Computed values

## Ga4O11Sc4 (P1, No. 1)
r²SCAN results
magnetic moment: 0.00 Bohr magnetons per atom

## Sr2In2SeS4 (P-3m1)
HSE06+D3 results
magnetic moment: 0.00 Bohr magnetons per atom